low quartz (O2Si), pair made of Al at the Si position and Al at the Si position, lowest formation energy configuration for each q by DD-r2SCAN (remark: not checked against measurements) -> lowest eigenvalue of the elastic dipole tensor in charge state 0 (positive for lattice expansion) -8.0 eV, middle principal value of the elastic dipole tensor Pij at q = 0 (positive = expands the crystal) 9.8 eV, largest principal value of the elastic dipole tensor in charge state 0 (positive for lattice expansion) 13.1 eV